Simulation summary

Q: What does vdW-DF give for VBiO5 (C2/c)?
A: The heat of formation is -1.60 eV/atom.

Task: estimate the PET-OMat-S (machine-learned potential) result for TiPdSi (P63mc).
Answer: polycrystalline shear modulus in the Voigt-Reuss-Hill approximation 54.27 GPa, Young's modulus (Voigt–Reuss–Hill average) 144.5 GPa, elastic tensor component C11 257.6 GPa, elastic tensor component C12 139.9 GPa, elastic tensor component C13 109.7 GPa and elastic tensor component C33 141.1 GPa

Q: What does DFT-r2SCAN give for Cs2CaCd2S4 (C2/m)?
A: The lowest q = 0 optical phonon frequency ν_opt (minus sign if imaginary) is 40.86 cm⁻¹, the ε_∞ (isotropic average) is 4.252 and the zero-frequency electronic refractive index (directional average) is 2.062.

Task: estimate the SevenNet-0 (machine-learned potential) result for Li2PdSb (F-43m).
Answer: volume per atom 16.4 Å^3/atom

Task: estimate the DFT-HSE06 result for Hf4IrAu (P4/mmm) (remark: without LO-TO splitting).
Answer: ω_max(Γ) 185 cm⁻¹

Task: estimate the RPA@PBEsol result for TiCoGe (P63/mmc) (remark: doubtful: it includes the strain energy of another functional's geometry).
Answer: heat of formation -0.52 eV/atom

Task: estimate the HSE12s result for ZnTlInSnP4 (I-4).
Answer: computed VBM–CBM gap 1.16 eV

Task: estimate the DFT-r2SCAN result for Mg2Zn3STe4 (R3m).
Answer: lattice constant a 4.310 Å, c-axis length 52.83 Å, mass density 4.615 g/cc, average nearest-neighbour interatomic distance 2.597 Å, minimum first-shell coordination distance d_min of S 2.450 Å and longest S bond length in the first coordination shell 2.569 Å